Calculated properties

Mo(C₆H₆)₂(g) + 12 HCOOH(g) → Mo(s) + 24 CO(g) + 18 H₂(g) by CCSD(T) with measured sublimation enthalpies -> Δ_rH(298 K) 15.56 eV